First-principles data

optB86b-vdW on r2SCAN geometries run on VN (space group P-6m2), Au migration by the vacancy mechanism, on V's site, paired with a vacancy of V (remark: the same calculation in r2SCAN missed its lab check; a structure wasn't relaxed in its final electronic state) finished: diffusion activation energy at constant vacancy concentration = 2.36 eV
HSE06 (partly with r2SCAN force constants) + T-matrix and Boltzmann transport run on MgO, substitutional Re impurity at the Mg site, q = -1, defect density 1×10²⁰ cm⁻³, RTA at 300 K, without phonon-carrier scattering (remark: the same calculation in r2SCAN missed its lab check on dopants that give free carriers; the defect's scattering is probably a little low) finished: frequency at which the cumulative κ_L reaches 50% of its total = 6.9 THz, MFP at the 50% point of the phonon thermal conductivity accumulation function = 16 nm
harmonic transition-state theory on RPBE//rev-vdW-DF2 run on elementary step Mo(CH2CHCHCH2)3* → Mo(CH2CHCHCH2)2(CH2CHCCH2)* + H* on O-covered Mo(110) with 11.4 preadsorbed O atoms per nm², A = 1.75 nm² (remark: the layer has a lower arrangement that the search missed; the barrier may be far too high, as the path may not begin at the reactant's lowest pose; the layer rearranges into a higher form than its reference, and a lower one may exist; any barrier to entering the layer is left out; may be too fast, as any rise to the separated fragments isn't counted) finished: base-10 logarithm of the reaction probability per incident gas molecule at 300 °C, if not blocked by the layer = -15.7
DFT-HSE06 run on interstitial O in a stack of monoclinic HfO2(010) between TiN(001) electrodes with 7.5 more O per nm², 5.5 Å from the electrode's outer plane at interface 1, in the monoclinic HfO2, 9.4×10¹³ per cm² (remark: one site in one model) finished: defect charge q for the Fermi level at that of the electrode = -2 e, electrons donated by the defect to the electrode (Bader) = -0.76, shortest bond distance from the O atom, to a neighboring Hf = 2.030 Å, Bader charge of the O atom = -1.34 e
r2SCAN+rVV10 run on amorphous Ta2O5 surface at a coverage of 4.7 OH per nm², surface Ta atom (bonded to 5 O, and to O of the adsorbate; 3.7 Å below the adsorbate-free surface's top heavy atom) beside intact adsorbed acetic acid, adsorbed at a surface density of 0.79 × 10¹⁴ per cm² (remark: one small patch, and a learned potential made the glass; the surface is metastable, as it has a lower form; at best metastable, as a reacted form is lower) finished: smallest bonded Ta–O distance = 1.87 Å, longest Ta-O bond distance = 2.02 Å, length of the Ta-O bond to the adsorbed species = 2.27 Å
DD-PBE0 run on interstitial O2 in amorphous In-Zn-O (In:Zn = 1:2), ε_F at the CBM, chemical potential taken from O2 gas (remark: a learned potential made the glass; not checked against measurements, and a related check on crystals missed; without dispersion) finished: standard deviation of the defect formation energy over void-adjacent sites (q = 0) = 0.52 eV
DFT-HSE06 run on wurtzite GaN (space group P63mc), Be on Ga's site next to P on N's site, charge 0, spin 1/2, about Cs symmetry, nucleus: Be with 3 N at 1.73 to 1.74 Å and 1 P at 2.25 Å, part of the defect, 2.25 Å from the atom with the most spin finished: ⁹Be isotropic hyperfine interaction constant a = 4.01 MHz, ⁹Be anisotropic hyperfine parameter b (A∥ = a + 2b) = -1.52 MHz, ⁹Be nuclear quadrupolar coupling constant C_Q = 1.57 MHz, nuclear quadrupole coupling asymmetry η = 0.02, local spin population from Voronoi analysis = 0.067 electrons, N_s↑ − N_s↓ in the atom's PAW sphere = -0.003 electrons
PBEsol ΔSCF on r2SCAN+rVV10 geometries run on uncovered (100) face of copper, N atom (bonded to 2 C and Si, and to Cu of the surface; one of 2 alike) of intact adsorbed SiMe2(NMe2)2, adsorbed at a surface density of 0.99 × 10¹⁴ per cm² (remark: its lab check passed, but had no case like this; the hole is probably overscreened in this small cell) finished: N 1s core-level binding energy relative to E_F (calibrated against one experimental peak) = 399.69 eV
rev-vdW-DF2//r2SCAN+rVV10 run on bare (110)-oriented GaP substrate, etch step *PH2 + *PH → *P + PH3(g) (PH3 forming from PH2 and a neighbouring PH; once the site has reacted with 3 HCl), in-plane cell area of 1.25 nm² (remark: not checked against measurements; the initial surface may have a lower form; the product's form varies between like surfaces) finished: reaction energy to separated products = 1.98 eV, ΔE_rxn to the adsorbed (pre-desorption) products = 1.11 eV
r2SCAN on HSE06 geometries run on zircon (ZrSiO4), substitutional F impurity at the O site, charge 0, spin 1/2, about Cs symmetry, nucleus: Zr with 7 O at 2.12 to 2.34 Å, with the most spin (remark: not checked against measurements; this charge is never the stable one) finished: quadrupolar coupling constant of ⁹¹Zr = 14.7 MHz
DFT-r2SCAN run on A-type La2O3, substitutional Co impurity at the La site, total magnetization (μB): 2 for q = -2, 1 for q = -3 (remark: it has rearranged away from the named sites; such values missed their lab check) finished: lattice relaxation energy in charge state -2, starting from the relaxed structure of charge state -3 = 0.99 eV, S_HR in charge state -2, from the geometry of charge state -3 = 34, energy of the effective phonon mode at charge -2, 1D configuration coordinate for the -2/-3 transition = 23 meV, energy of the effective phonon mode at charge -3, 1D configuration coordinate for the -2/-3 transition = 25 meV
r2SCAN with semicore states run on amorphous In-Ga-Zn-O (In:Ga:Zn = 2:1:3), Ga atom (bonded to 4 O at 1.82 to 1.90 Å) (the lower in coupling of 2 such), defect-free, melt-quenched sample 7 (remark: such values missed their lab check; a learned potential made the glass) finished: ⁷¹Ga NMR quadrupolar coupling parameter C_Q = -16.1 MHz
rev-vdW-DF2//r2SCAN+rVV10 run on SrO-terminated tetragonal SrTiO3 (001), originally clean, after adsorbing 5.0 HCl per square nanometre, removal of one surface atom as SrCl2(g), cell area 1.21 nm² (remark: not checked against measurements; a rebuilt layer, which a real surface needn't reach; an upper bound) finished: lowest removal energy found among the sites, with any ligands supplied by the surface = 3.97 eV
harmonic transition-state theory on r2SCAN+rVV10//rev-vdW-DF2 run on elementary step CH3CH2I* → CH2CH2I* + H* on F-covered Ir(111) with 11.6 preadsorbed F atoms per nm², A = 1.03 nm² (remark: the same calculation in rev-vdW-DF2 missed its lab check on clean surfaces' barriers) finished: log₁₀ of the forward rate constant k_f (s⁻¹) at 200 °C = 2.9, log₁₀ of the forward rate constant k_f (s⁻¹) at 300 °C = 4.3, log₁₀ of the forward rate constant k_f (s⁻¹) at 400 °C = 5.4, lg(k_rev/s⁻¹) at 300 °C, site-normalised, unit coverages = 3.8
r2SCAN-D4//rev-vdW-DF2 run on solid In(C8H13O3)3 (C8H13O3 has SMILES CC([O-])=CC(=O)OC(C)(C)C), molecular crystal, space group P21/c, 4 formula units per primitive cell, hypothetical packing copied from the Fe analogue (remark: the same calculation in rev-vdW-DF2 missed its lab check on differences between like compounds) finished: E_sub (no ZPE or thermal corrections) = 143.8 kJ/mol, approximate solid-to-gas enthalpy change at 298 K (static energy change − 2RT) = 138.9 kJ/mol, van der Waals (D4) contribution to the static-lattice sublimation energy = 102.6 kJ/mol
RPBE//rev-vdW-DF2 run on surface reaction WBr5(ads) + AlH2(ads) → WBr4(ads) + AlH2Br(ads) on W(110) (remark: this method puts whole depositions too far uphill) finished: reaction energy E_rxn, non-interacting separate adsorbates = -1.13 eV
r2SCAN+rVV10//rev-vdW-DF2 run on Ni(tmeda)Cl2* + AlH3* → Ni(tmeda)Cl* + AlH3Cl* on NiAl(100) (Al-terminated), tmeda: tetramethylethylenediamine (remark: the same calculation in rev-vdW-DF2 missed its lab check) finished: reaction barrier referenced to the separately adsorbed reactants = 0.62 eV
PBEsol on HSE06 geometries run on rutile SnO2 (space group P42/mnm), Ca on Sn's site, charge 0, spin 1, about C2v symmetry, nucleus: O with 2 Sn at 2.13 to 2.14 Å and 1 Ca at 2.38 Å, with the most spin, mean of 2 alike finished: isotropic ¹⁷O HFCC = -9.99 MHz, ¹⁷O anisotropic hfi parameter (A∥ − a)/2 = -40.3 MHz, ¹⁷O nuclear quadrupole coupling e²Qq/h = -6.48 MHz, local spin population from Voronoi analysis = 0.564 electrons
optB86b-vdW run on vertically stacked bilayer of PtSSe over GaS (PtSSe ordered S-Pt-Se from below) in AbbA AcB stacking, bottom-up stacking notation, uppercase anions, strained into a commensurate 1×1 cell (remark: not checked against measurements) finished: electrostatic potential of the top vacuum region relative to the bottom one = 632.9 mV
DFT-HSE06 run on sinoite (Si2N2O), substitutional P impurity at the Si site adjacent to a substitutional B impurity at the Si site, charge -1, spin 1/2, about C1 symmetry, nucleus: P with 1 O at 1.65 Å and 3 N at 1.68 to 1.74 Å, part of the defect and with the most spin (remark: this charge is never the stable one) finished: local spin population from Voronoi analysis = 0.415 electrons, N_s↑ − N_s↓ in the atom's PAW sphere = 0.072 electrons, atomic p spin population ρ_p (PAW sphere) = 0.145 electrons, N_d↑ − N_d↓ in the atom's PAW sphere = 0.069 electrons
DFT-r2SCAN run on Ag replacing Al at the (211) twin in θ CuAl2, on the Al site under the strongest compression, 1 solute/0.74 nm² (remark: not checked against measurements) finished: energy of the segregated solute minus that of the solute on a substitutional site in bulk CuAl2 = -0.27 eV
LAK on r2SCAN geometries run on amorphous gallium zinc oxide with an atomic Ga:Zn ratio of 1:1, O atom (bonded to 2 Ga and 1 Zn at 1.88 to 2.03 Å), defect-free, melt-quenched sample 7 (remark: such values missed their lab check; a learned potential made the glass) finished: C_Q(¹⁷O) = 5.86 MHz
RPBE on rescaled r2SCAN geometries run on IrO2 (space group No. 136), C at a vacancy trap on the O sublattice, C neighbouring 3 Ir and 1 O, vacancy creation included, C from CH4 precursor giving off H2, O removed to its elemental phase (remark: not checked against measurements) finished: solution energy E_sol excluding zero-point energy = 3.71 eV, zero-point-corrected dissolution energy (zero-point term from r²SCAN) = 3.20 eV
r2SCAN+rVV10 with PBEsol's Born charges and ε∞ run on Sr-deficient perovskite SrZrO3 with 1 Sr-site vacancy and 2 Sr-site La per 8 f.u., lowest-energy config. found, stress = 0, SG Pm, pseudocubic a ≤ b ≤ c, single domain, 0 K, const. strain (remark: this method missed its lab check; the cell is polar, so this may be a frozen ferroelectric's response) finished: mean static dielectric constant ε_0 = 32.6, static dielectric constant ε_0 in the a direction = 35.5, static dielectric constant along b = 33.6, static permittivity parallel to the c axis = 28.7